We ran r2SCAN+U on LiAc3Cr2O9 in C2, no. 5 and found that its Cr quadrupolar coupling magnitude is 30.2 MHz and its Cr NQR frequency ν_NQR (highest line) is 15.1 MHz.